Calculations on the BaNiSi (001) surface (Cmce) (7.5 Å thick) with MACE-MPA-0 (machine-learned potential) yield a surface energy of 1.0 J/m2.

With MS-PBEl, we obtain for the AgHg<sub>2</sub>InS<sub>4</sub> (010) surface (Cm) (6.2 Å thick) an ionization energy of 5.5 eV.

Calculations on a neutral Pt-on-Nb antisite (site 2 of 2) in a sheet of PtSnNb2S8 (36-atom cell, from the pure elements) with GGA-PBEsol yield a formation energy of 2.2 eV.

With HSE, we obtain for the (001) surface of BaCrS2 (P4/nmm) (9.0 Å film) a net spin moment of 1.0 μ_B/atom.

Calculations on the (001) surface of Pb2STe (C2/m) (14.3 Å film) with HSE yield an average nearest-neighbor distance ⟨d<sub>NN</sub>⟩ of 2.900 Å, a slab thickness d between the centres of the outermost atoms of 13.44 Å and a shortest interatomic distance of 2.753 Å.

With PBEsol+U, we obtain for U<sub>4</sub>Te<sub>3</sub>O<sub>4</sub> (I4/mmm) (remark: doubtful) an electronic density of states near the Fermi level (within about 0.4 eV) of 0.587 states/eV per atom and a spin polarization P close to the Fermi level of 93.22 %.

Calculations on neutral Au<sub>i</sub> in Ca<sub>3</sub>Au<sub>2</sub>Zn<sub>9</sub> (C2/m) (28-atom supercell, referenced to the pure elements) with r²SCAN yield a formation energy of 0.4 eV.

With GGA-PBEsol, we obtain for YZr<sub>2</sub>Ga (Cmcm) an electronic density of states near the Fermi level (within about 0.2 eV) of 1.032 states/eV per atom.